We ran r2SCAN+rVV10 on the removal of one surface atom as H2O(g) on m-HfO2(-111), initially bare, θ(HCl) = 1.5 nm⁻² (surface unit cell of 1.31 nm²) (remark: not checked against measurements; an upper bound) and found that its removal energy of the most easily removed site found, with surface species providing any ligands is 2.78 eV.
We ran r2SCAN meta-GGA on an O atom (bonded to 1 In and 2 Zn at 1.91 to 2.09 Å) in a-In–Ga–Zn–O with cation ratio In:Ga:Zn = 1:1:2 (quenched, defect-free, sample ID 3) (remark: such values missed their lab check; a learned potential made the glass) and found that its nuclear quadrupole coupling constant C_Q of ¹⁷O is 4.51 MHz and its η (EFG) is 0.15.
We ran scalar-relativistic r2SCAN on an isolated Sr⁰–Pd⁰ atom pair (lowest-lying state found, measured from the free-atom dissociation limit) (remark: not checked against measurements) and found that its energy relative to the separated atoms at R = 2.2 Å is -2.411 eV.
When non-defect In-O bond near the interface of a-InGaZnO4 covered by a-Al2O3 (3.3 Å into the amorphous InGaZnO4 from interface 2, total charge 0, reaction: In-O + HF → In-F + H-O) is calculated with r2SCAN+rVV10 (remark: one path at one site in one model; the start was held apart, and is no minimum; the start is hardly a minimum; more than one step, with one saddle converged; the path dips below its start; not checked against measurements), the barrier for the forward reaction is 0.01 eV.